Relaxed structures from a DFT study of interstitial C near the interface of nitrided SiO2 on 4H-SiC(11-20)

They can include metastable forms and reference structures, such as a clean host or a free molecule. Learned potentials proposed many of the starting structures, and made any amorphous part.

A periodic cell (C69H4N12O60Si107, charge +1, net moment 1 μB), relaxed in r2SCAN:
252
Lattice="10.6618 0 0 0 10.0772 0 0.2082 1.0451 27.3764" pbc="T T T"
Si 2.613 0.19 0.575
C 2.692 2.151 0.555
Si 0.926 2.89 0.65
Si 7.987 0.394 0.701
Si 4.58 5.307 0.72
Si 9.92 5.409 0.654
Si 6.184 7.834 0.683
Si 0.905 7.887 0.701
C 6.274 9.702 0.687
Si 6.225 2.853 0.76
N 6.172 4.609 0.842
N 0.974 9.634 0.805
N 7.806 2.14 0.89
N 0.848 4.665 0.915
N 4.612 7.056 0.881
N 9.993 7.154 0.88
C 8.823 4.663 2.029
Si 1.935 5.432 2.036
Si 0.036 0.202 2.135
C 10.645 2.075 2.095
Si 8.857 2.764 2.145
Si 7.094 5.295 2.141
C 7.176 7.178 2.133
C 1.886 7.257 2.135
C 3.606 9.695 2.116
C 8.928 9.688 2.144
Si 5.362 0.284 2.192
C 5.316 2.166 2.243
Si 3.545 2.759 2.192
C 3.606 4.662 2.188
Si 3.657 7.804 2.178
Si 8.952 7.8 2.157
Si 2.711 0.212 3.71
Si 8.053 0.24 3.729
C 2.649 2.132 3.733
C 8.046 2.149 3.742
C 0.386 4.252 3.709
C 6.276 4.669 3.74
Si 9.536 5.277 3.654
C 9.809 7.144 3.725
Si 0.958 7.758 3.736
Si 6.286 7.807 3.724
C 0.914 9.67 3.733
C 6.271 9.698 3.72
Si 0.805 2.473 3.75
Si 6.25 2.774 3.758
C 1.434 5.042 3.776
Si 4.503 5.294 3.758
C 4.499 7.194 3.751
Si 5.395 0.248 5.275
C 10.659 2.042 5.343
C 5.375 2.14 5.288
Si 8.903 2.733 5.305
Si 3.595 2.753 5.293
C 3.709 4.643 5.34
C 8.887 4.633 5.29
Si 7.123 5.282 5.305
C 1.867 7.225 5.319
C 7.158 7.171 5.27
Si 3.645 7.828 5.3
Si 8.935 7.78 5.284
C 3.614 9.705 5.265
C 8.921 9.66 5.273
Si 10.696 10.249 5.318
Si 2.026 5.367 5.458
C 2.715 2.132 6.829
C 8.033 2.124 6.839
Si 0.941 2.739 6.831
Si 6.263 2.755 6.84
C 0.961 4.641 6.808
Si 9.838 5.284 6.809
C 4.513 7.177 6.837
C 9.839 7.172 6.814
Si 6.285 7.803 6.825
C 0.947 9.675 6.848
C 6.271 9.688 6.814
Si 2.721 10.316 6.828
Si 8.047 10.308 6.83
C 6.297 4.644 6.856
Si 4.55 5.28 6.878
Si 0.951 7.806 6.854
C 5.377 2.135 8.364
C 10.716 2.134 8.37
Si 3.605 2.757 8.384
Si 8.939 2.754 8.378
C 3.615 4.647 8.377
C 8.961 4.644 8.354
Si 1.837 5.271 8.389
Si 7.188 5.281 8.379
C 1.844 7.164 8.365
C 7.179 7.174 8.351
Si 3.62 7.799 8.38
Si 8.952 7.795 8.365
C 3.609 9.687 8.365
C 8.946 9.683 8.362
Si 5.387 10.318 8.362
Si 10.72 10.317 8.39
C 2.714 2.133 9.922
C 8.047 2.134 9.914
Si 0.935 2.75 9.921
Si 6.27 2.762 9.903
C 0.945 4.638 9.909
C 6.285 4.651 9.904
Si 4.508 5.281 9.918
Si 9.833 5.272 9.91
C 4.516 7.177 9.911
C 9.845 7.167 9.892
Si 0.96 7.792 9.908
Si 6.293 7.8 9.896
C 0.95 9.682 9.931
C 6.281 9.687 9.884
Si 2.725 10.315 9.923
Si 8.059 10.317 9.91
C 5.386 2.147 11.429
C 8.931 4.639 11.449
C 3.627 4.655 11.445
Si 1.841 5.266 11.445
C 1.856 7.173 11.423
C 7.184 7.181 11.421
Si 8.97 7.798 11.435
C 8.944 9.69 11.446
Si 5.403 10.323 11.424
C 10.708 2.126 11.451
Si 8.924 2.745 11.474
Si 3.598 2.763 11.471
Si 7.158 5.285 11.451
Si 3.636 7.798 11.462
C 3.615 9.695 11.462
Si 10.721 10.307 11.49
C 2.671 2.144 13.047
C 8.024 2.125 13.046
Si 0.896 2.72 13.024
Si 6.256 2.771 12.991
C 0.937 4.624 12.984
C 6.272 4.66 13.023
Si 4.488 5.29 13.011
Si 9.85 5.282 12.968
C 4.558 7.172 13.021
C 9.893 7.17 12.962
Si 1 7.788 12.985
Si 6.324 7.797 12.985
C 6.297 9.692 12.957
Si 2.71 10.337 13.018
Si 8.073 10.298 13.02
C 0.955 9.676 13.084
N 2.02 7.105 14.245
N 10.578 2.003 14.332
N 5.229 2.142 14.262
N 3.497 4.625 14.319
N 7.328 7.137 14.279
Si 1.887 5.37 14.424
Si 8.94 7.817 14.446
N 9.014 9.578 14.351
Si 5.353 10.456 14.382
Si 8.995 2.765 14.549
Si 3.649 2.873 14.482
C 9.002 4.668 14.549
Si 7.246 5.378 14.476
Si 3.595 7.821 14.491
C 3.655 9.686 14.491
Si 10.602 10.328 14.574
H 3.146 10.041 15.398
O 6.36 10.115 15.586
O 0.92 5.152 15.736
H 8.411 2.269 15.813
O 6.462 4.927 15.813
O 9.649 7.109 15.752
Si 9.981 5.497 15.924
O 4.193 7.314 15.91
O 3.148 2.517 16.004
O 0.444 9.887 16.083
O 4.157 4.68 17.13
Si 5.74 5.046 17.238
Si 6.401 10.015 17.17
Si 3.336 3.32 17.423
O 9.527 5.043 17.408
Si 4.644 7.592 17.437
O 5.141 9.117 17.625
O 7.783 9.336 17.589
Si 0.53 9.971 17.718
O 6.412 1.411 17.78
O 5.845 6.562 17.774
O 0.377 1.447 18.109
O 1.895 3.579 18.076
O 6.41 3.995 18.257
O 1.96 9.445 18.262
O 4.219 2.503 18.518
O 3.424 7.336 18.463
O 10.084 9.141 18.579
Si 5.828 2.562 18.722
Si 0.936 2.659 19.001
Si 9.864 5.017 18.988
Si 8.529 9.276 19.015
O 0.421 6.05 19.298
Si 2.744 8.513 19.335
O 10.319 3.536 19.448
O 7.882 8.017 19.793
O 8.609 5.482 19.911
O 8.263 10.581 19.951
O 3.941 9.32 20.058
O 6.303 2.325 20.232
O 1.813 2.138 20.252
O 1.779 7.915 20.493
Si 0.654 6.791 20.723
Si 8.426 6.859 20.765
Si 7.203 1.197 20.967
O 9.895 7.398 21.227
Si 4.553 9.779 21.474
O 6.137 10.146 21.467
Si 2.337 1.828 21.729
O 3.726 1.03 21.855
O 1.038 5.705 21.873
O 7.459 6.623 22.032
O 8.054 1.951 22.129
O 1.145 0.985 22.451
O 4.293 8.576 22.528
O 2.624 3.168 22.603
O 9.678 4.115 22.63
O 6.999 4.212 22.945
Si 8.326 3.274 23.028
Si 0.177 5.159 23.132
Si 6.836 5.79 23.285
O 5.301 6.3 23.562
Si 4.938 7.879 23.826
O 10.176 6.379 23.936
O 6.389 8.534 24.044
Si 1.01 10.85 24.043
Si 2.29 3.395 24.166
O 1.19 4.557 24.234
O 10.132 10.698 24.442
O 1.927 9.606 24.481
O 8.598 2.791 24.564
O 7.689 5.986 24.665
O 1.621 2.068 24.807
O 8.888 8.266 25.039
O 7.553 10.53 25.013
O 3.576 3.743 25.07
Si 9.101 6.666 25.079
O 4.013 8.226 25.131
Si 8.894 1.333 25.179
Si 7.431 8.939 25.176
Si 2.847 9.183 25.731
O 9.568 6.131 26.544
Si 4.005 4.007 26.592
O 6.91 8.406 26.61
O 3.377 10.494 26.609
O 1.852 8.38 26.739
O 9.161 1.317 26.774
O 5.549 3.477 26.818
H 0.373 3.685 26.791
O 4.059 5.639 26.818
H 5.944 11.094 27.172

A periodic cell (C69H4N12O60Si107, charge +1, net moment 1 μB), relaxed in r2SCAN:
252
Lattice="10.6618 0 0 0 10.0772 0 0.2082 1.0451 27.3764" pbc="T T T"
Si 2.644 0.199 0.542
C 2.73 2.116 0.508
Si 0.952 2.861 0.606
Si 8.051 0.4 0.705
Si 4.622 5.241 0.717
Si 9.981 5.376 0.686
Si 6.282 7.812 0.661
C 6.336 9.681 0.676
Si 6.293 2.844 0.753
N 0.892 4.618 0.84
N 4.69 7.025 0.849
Si 1 7.855 0.784
N 7.877 2.146 0.892
N 6.246 4.598 0.863
N 1.041 9.593 0.868
N 10.115 7.124 0.969
Si 3.759 7.882 2.005
C 0.053 2.123 2.119
Si 3.602 2.687 2.15
C 3.616 4.544 2.114
C 8.946 4.669 2.12
C 7.23 7.166 2.13
C 3.636 9.705 2.09
Si 0.082 0.242 2.175
Si 5.422 0.276 2.174
C 5.373 2.134 2.218
Si 8.922 2.776 2.168
Si 1.849 5.186 2.203
Si 7.171 5.271 2.188
Si 9.01 7.804 2.196
C 8.976 9.698 2.152
C 1.965 7.122 2.333
C 3.096 6.623 3.316
Si 2.716 0.226 3.719
Si 8.076 0.258 3.733
C 2.703 2.115 3.702
C 8.065 2.157 3.74
Si 0.921 2.749 3.719
C 0.936 4.646 3.744
C 6.26 4.667 3.735
Si 4.41 5.211 3.722
Si 9.817 5.278 3.731
Si 6.314 7.823 3.688
C 0.935 9.698 3.747
C 6.286 9.696 3.713
Si 6.27 2.771 3.751
C 4.456 7.231 3.764
C 9.807 7.185 3.774
Si 0.897 7.828 3.843
Si 5.394 0.25 5.274
Si 0.047 0.257 5.303
C 0.045 2.146 5.271
C 5.38 2.139 5.276
Si 3.597 2.748 5.277
Si 8.929 2.772 5.291
C 3.6 4.634 5.298
C 8.922 4.662 5.269
Si 1.834 5.297 5.276
Si 7.136 5.283 5.278
C 7.12 7.184 5.253
Si 8.912 7.81 5.302
C 3.604 9.707 5.269
C 8.933 9.697 5.279
C 1.8 7.205 5.352
Si 3.579 7.842 5.378
Si 2.701 0.26 6.835
C 2.704 2.146 6.818
C 8.039 2.148 6.826
Si 0.928 2.778 6.824
Si 6.261 2.77 6.826
C 0.93 4.664 6.816
C 6.264 4.66 6.822
Si 4.487 5.278 6.834
Si 9.814 5.289 6.824
C 9.795 7.186 6.833
Si 6.258 7.811 6.822
C 0.926 9.706 6.842
C 6.264 9.697 6.811
Si 8.042 10.333 6.829
C 4.486 7.179 6.851
Si 0.904 7.82 6.875
C 7.148 7.186 8.348
C 5.368 2.149 8.352
C 10.701 2.15 8.361
Si 3.592 2.772 8.373
Si 8.924 2.771 8.377
C 3.591 4.66 8.363
C 8.924 4.658 8.36
Si 1.811 5.289 8.367
Si 7.15 5.291 8.366
C 1.815 7.185 8.376
Si 3.591 7.81 8.392
Si 8.92 7.81 8.375
C 3.594 9.7 8.364
C 8.927 9.699 8.365
Si 5.373 10.332 8.358
Si 10.702 10.337 8.39
C 2.699 2.147 9.915
C 8.03 2.147 9.913
Si 0.919 2.767 9.914
Si 6.253 2.774 9.898
C 0.924 4.655 9.901
C 6.258 4.663 9.898
Si 4.483 5.291 9.907
Si 9.809 5.285 9.909
C 4.492 7.188 9.914
C 9.82 7.181 9.897
Si 0.936 7.807 9.915
Si 6.267 7.812 9.895
C 0.931 9.697 9.93
C 6.263 9.699 9.883
Si 2.708 10.329 9.922
Si 8.04 10.331 9.911
C 10.691 2.14 11.447
C 5.369 2.158 11.425
C 3.604 4.667 11.44
C 8.91 4.651 11.45
Si 1.819 5.278 11.44
Si 7.137 5.296 11.445
C 1.833 7.185 11.427
C 7.162 7.192 11.419
Si 8.949 7.81 11.438
C 8.926 9.702 11.448
Si 5.384 10.334 11.422
Si 3.579 2.775 11.466
Si 8.907 2.757 11.472
Si 3.614 7.809 11.464
C 3.597 9.706 11.462
Si 10.704 10.32 11.488
C 8.007 2.135 13.045
C 2.654 2.154 13.045
Si 0.878 2.731 13.021
Si 6.239 2.781 12.987
C 0.918 4.635 12.982
C 6.252 4.67 13.018
Si 4.468 5.299 13.006
Si 9.831 5.292 12.967
C 4.539 7.182 13.02
C 9.873 7.18 12.965
Si 0.981 7.798 12.987
Si 6.304 7.807 12.984
C 6.28 9.701 12.957
Si 2.693 10.347 13.017
Si 8.056 10.308 13.021
C 0.938 9.686 13.082
N 2.001 7.115 14.249
N 10.562 2.012 14.33
N 5.212 2.15 14.26
N 3.479 4.634 14.318
N 7.309 7.146 14.28
Si 1.87 5.379 14.421
Si 8.921 7.825 14.449
N 8.998 9.588 14.354
Si 5.337 10.465 14.382
Si 8.978 2.774 14.547
Si 3.632 2.882 14.48
Si 7.228 5.386 14.472
Si 3.578 7.829 14.489
C 3.639 9.695 14.491
C 8.985 4.676 14.55
Si 10.588 10.335 14.571
H 3.129 10.05 15.397
O 6.346 10.124 15.586
O 0.905 5.158 15.736
H 8.395 2.277 15.812
O 6.447 4.925 15.809
O 9.629 7.115 15.756
Si 9.966 5.504 15.925
O 4.185 7.316 15.903
O 3.139 2.523 16.006
O 0.444 9.886 16.075
O 4.15 4.678 17.138
Si 5.734 5.044 17.237
Si 6.395 10.012 17.169
Si 3.333 3.316 17.428
O 9.527 5.05 17.415
Si 4.638 7.589 17.428
O 5.135 9.114 17.622
O 7.775 9.326 17.589
Si 0.534 9.964 17.709
O 6.415 1.404 17.787
O 5.841 6.561 17.77
O 0.375 1.439 18.101
O 1.897 3.569 18.095
O 6.408 3.994 18.255
O 1.96 9.44 18.266
O 4.222 2.498 18.521
O 3.418 7.326 18.453
O 10.088 9.13 18.564
Si 5.832 2.56 18.723
Si 0.931 2.643 19.005
Si 9.869 5.008 18.993
Si 8.536 9.274 19.006
O 0.435 6.026 19.317
Si 2.746 8.5 19.332
O 10.313 3.521 19.449
O 7.904 8.018 19.801
O 8.617 5.479 19.918
O 8.285 10.585 19.939
O 3.954 9.296 20.054
O 6.316 2.324 20.232
O 1.791 2.101 20.26
O 1.791 7.9 20.497
Si 0.673 6.772 20.738
Si 8.446 6.857 20.771
Si 7.223 1.195 20.957
O 9.915 7.38 21.245
O 6.168 10.127 21.447
Si 4.582 9.768 21.455
Si 2.362 1.791 21.719
O 3.777 1.036 21.819
O 1.065 5.695 21.897
O 7.479 6.628 22.04
O 8.066 1.946 22.128
O 1.225 0.895 22.466
O 4.313 8.584 22.531
O 2.633 3.137 22.588
O 9.702 4.101 22.632
O 7.022 4.214 22.944
Si 8.344 3.27 23.027
Si 0.209 5.128 23.151
Si 6.863 5.79 23.29
O 5.327 6.302 23.562
Si 4.968 7.879 23.819
O 10.223 6.335 23.984
O 6.417 8.541 24.035
Si 1.044 10.803 24.057
Si 2.335 3.352 24.158
O 1.218 4.497 24.242
O 10.151 10.727 24.413
O 8.606 2.799 24.569
O 1.867 9.522 24.578
O 7.714 5.989 24.67
O 1.703 2.007 24.804
O 3.635 3.712 25.039
O 8.935 8.267 24.991
O 7.585 10.53 25.013
Si 9.127 6.663 25.094
O 4.048 8.221 25.13
Si 7.48 8.937 25.148
Si 8.921 1.343 25.175
Si 2.886 9.148 25.763
Si 4.07 3.983 26.561
O 9.552 6.179 26.588
O 6.991 8.384 26.589
O 3.42 10.482 26.598
O 9.211 1.309 26.768
O 5.616 3.46 26.809
H 0.404 3.596 26.756
O 4.152 5.617 26.766
O 2.007 8.334 26.873
H 6.01 11.074 27.159

A periodic cell (C69H4N12O60Si107, charge +2), relaxed in r2SCAN:
252
Lattice="10.6618 0 0 0 10.0772 0 0.2082 1.0451 27.3764" pbc="T T T"
Si 2.655 0.143 0.55
C 2.74 2.114 0.516
Si 0.953 2.822 0.543
Si 9.921 5.398 0.644
Si 8.03 0.403 0.681
Si 6.295 2.842 0.742
N 0.862 4.619 0.736
Si 4.667 5.285 0.699
Si 0.935 7.835 0.719
Si 6.216 7.824 0.673
C 6.317 9.694 0.673
N 1.019 9.581 0.816
N 7.879 2.156 0.886
N 6.264 4.597 0.854
N 4.649 7.026 0.883
N 10.012 7.136 0.889
Si 1.977 5.297 1.866
Si 0.066 0.185 2.113
C 0.031 2.07 2.05
Si 3.617 2.713 2.144
C 3.656 4.625 2.147
C 8.95 4.673 2.138
C 7.203 7.173 2.136
Si 8.96 7.823 2.141
C 3.636 9.64 2.095
C 8.953 9.702 2.132
Si 5.397 0.257 2.173
C 5.374 2.141 2.212
Si 8.909 2.765 2.165
Si 7.155 5.289 2.177
C 1.883 7.122 2.181
Si 3.672 7.745 2.177
C 1.212 4.255 3.279
Si 0.962 2.423 3.634
Si 2.767 0.163 3.69
Si 8.071 0.252 3.722
C 2.763 2.058 3.694
C 8.069 2.156 3.735
Si 6.27 2.769 3.747
C 6.275 4.668 3.746
Si 4.49 5.292 3.74
C 9.792 7.251 3.739
Si 0.96 7.782 3.74
Si 6.302 7.807 3.724
C 0.95 9.682 3.712
C 6.291 9.697 3.715
Si 9.562 5.415 3.77
C 4.514 7.183 3.752
C 0.688 5 4.155
C 0.067 2.142 5.238
Si 0.06 0.225 5.289
Si 5.409 0.251 5.272
C 5.388 2.149 5.277
Si 3.605 2.744 5.277
Si 8.932 2.76 5.28
C 3.588 4.651 5.276
C 8.887 4.659 5.311
Si 7.11 5.297 5.313
C 1.857 7.237 5.31
C 7.164 7.189 5.275
Si 3.654 7.822 5.298
Si 8.928 7.838 5.311
C 3.631 9.692 5.263
C 8.941 9.712 5.274
Si 1.912 5.404 5.535
Si 8.055 0.261 6.834
C 2.722 2.143 6.812
C 8.056 2.154 6.821
Si 0.952 2.757 6.824
Si 6.27 2.767 6.832
C 6.259 4.656 6.839
C 4.504 7.181 6.832
C 9.832 7.196 6.821
Si 6.28 7.816 6.83
C 0.948 9.711 6.829
C 6.28 9.703 6.81
Si 2.731 10.326 6.823
C 0.925 4.654 6.886
Si 4.5 5.288 6.855
Si 9.807 5.306 6.858
Si 0.938 7.836 6.861
C 5.383 2.149 8.353
C 10.714 2.15 8.351
Si 3.607 2.768 8.381
Si 8.935 2.773 8.382
C 3.599 4.66 8.371
C 8.929 4.662 8.373
Si 1.829 5.294 8.433
Si 7.156 5.298 8.386
C 1.835 7.187 8.365
C 7.168 7.189 8.351
Si 3.615 7.814 8.384
Si 8.941 7.816 8.379
C 3.61 9.701 8.358
C 8.944 9.703 8.36
Si 5.389 10.333 8.363
Si 10.717 10.336 8.391
C 2.712 2.148 9.913
C 8.044 2.15 9.911
Si 0.932 2.764 9.921
Si 6.266 2.776 9.906
C 0.929 4.653 9.926
C 6.269 4.665 9.906
Si 4.498 5.295 9.922
Si 9.816 5.29 9.93
C 4.508 7.191 9.908
C 9.836 7.185 9.896
Si 0.951 7.812 9.917
Si 6.284 7.816 9.903
C 0.946 9.7 9.925
C 6.278 9.702 9.883
Si 2.723 10.329 9.924
Si 8.055 10.333 9.916
C 10.703 2.141 11.445
C 5.381 2.16 11.425
C 3.616 4.669 11.444
C 1.848 7.187 11.424
C 7.176 7.195 11.421
Si 8.962 7.814 11.445
C 8.939 9.705 11.446
Si 5.398 10.337 11.428
Si 3.592 2.777 11.473
Si 8.919 2.759 11.48
C 8.92 4.653 11.458
Si 1.831 5.281 11.463
Si 7.148 5.3 11.459
Si 3.629 7.813 11.466
C 3.611 9.709 11.459
Si 10.716 10.322 11.493
C 8.019 2.139 13.046
C 2.667 2.157 13.043
Si 0.891 2.734 13.027
Si 6.251 2.784 12.994
C 0.928 4.637 12.992
C 6.264 4.674 13.024
Si 4.481 5.303 13.016
Si 9.841 5.296 12.98
C 4.551 7.185 13.018
C 9.886 7.183 12.966
Si 0.992 7.802 12.991
Si 6.316 7.811 12.991
C 6.292 9.705 12.957
Si 2.705 10.35 13.02
Si 8.067 10.312 13.027
C 0.95 9.69 13.08
N 2.014 7.117 14.244
N 10.572 2.014 14.328
N 5.223 2.153 14.258
N 3.489 4.636 14.319
N 7.321 7.149 14.28
Si 1.881 5.384 14.434
N 9.01 9.591 14.351
Si 5.348 10.467 14.387
Si 3.644 2.884 14.486
Si 7.238 5.39 14.484
Si 3.589 7.833 14.494
Si 8.932 7.83 14.455
C 3.649 9.698 14.49
Si 8.99 2.777 14.554
C 8.996 4.68 14.557
Si 10.599 10.338 14.576
H 3.14 10.053 15.397
O 6.358 10.124 15.583
O 0.915 5.166 15.742
H 8.405 2.274 15.814
O 6.452 4.93 15.813
O 9.643 7.12 15.756
Si 9.976 5.509 15.937
O 4.193 7.312 15.901
O 3.145 2.521 16.003
O 0.453 9.885 16.073
O 4.154 4.676 17.132
Si 5.736 5.044 17.244
Si 6.397 10.009 17.169
Si 3.335 3.316 17.428
O 9.529 5.054 17.419
Si 4.638 7.589 17.433
O 5.131 9.116 17.612
O 7.774 9.316 17.582
Si 0.533 9.963 17.712
O 6.416 1.403 17.783
O 5.84 6.561 17.775
O 0.369 1.438 18.096
O 1.892 3.569 18.078
O 6.411 3.991 18.257
O 1.96 9.442 18.265
O 3.412 7.326 18.449
O 4.222 2.497 18.519
O 10.085 9.124 18.558
Si 5.832 2.557 18.724
Si 0.931 2.644 18.994
Si 9.869 5.006 19
Si 8.533 9.263 19.002
O 0.431 6.028 19.323
Si 2.742 8.501 19.332
O 10.315 3.519 19.447
O 7.898 8.006 19.792
O 8.615 5.469 19.923
O 8.274 10.572 19.933
O 3.954 9.295 20.048
O 1.806 2.11 20.242
O 6.312 2.315 20.233
O 1.785 7.906 20.498
Si 0.666 6.779 20.741
Si 8.438 6.851 20.768
Si 7.216 1.182 20.953
O 9.904 7.38 21.249
Si 4.571 9.762 21.456
O 6.156 10.124 21.455
Si 2.355 1.802 21.708
O 3.75 1.017 21.834
O 1.057 5.705 21.905
O 7.466 6.62 22.035
O 8.071 1.928 22.121
O 1.182 0.944 22.447
O 4.301 8.569 22.523
O 2.64 3.146 22.579
O 9.7 4.092 22.631
O 7.015 4.192 22.923
Si 8.341 3.255 23.011
Si 0.199 5.128 23.148
Si 6.837 5.767 23.264
O 5.303 6.277 23.542
Si 4.947 7.854 23.805
O 10.196 6.319 23.996
O 6.392 8.516 24.045
Si 1.039 10.816 24.035
Si 2.329 3.359 24.143
O 1.218 4.508 24.241
O 10.156 10.694 24.432
O 1.906 9.547 24.506
O 8.601 2.777 24.555
O 7.671 5.961 24.66
O 1.69 2.019 24.797
O 3.626 3.72 25.04
O 8.897 8.234 25.032
O 7.576 10.508 25.021
Si 9.079 6.63 25.084
O 4.023 8.178 25.123
Si 8.913 1.321 25.159
Si 7.445 8.917 25.163
Si 2.865 9.132 25.722
Si 4.075 3.976 26.551
O 9.476 6.109 26.586
O 6.931 8.382 26.607
O 3.409 10.446 26.593
H 0.406 3.556 26.7
O 9.198 1.316 26.759
O 5.622 3.463 26.8
O 4.143 5.607 26.806
O 1.91 8.327 26.779
H 5.984 11.079 27.156
